Calculated properties

GaSbTe₃ [Cc, no. 9] | DFT-PBE | electron band mass 0.58 m_0